Compound	Space group	Theory	Result
Ti2Ni3Si4	Cmce	WC	density of states N(E) averaged over approximately E_F ± 0.4 eV 0.473 states/eV per atom
FrCsH2O2	Cm	HSE06	elastic-constant Debye temperature T_D 128.3 K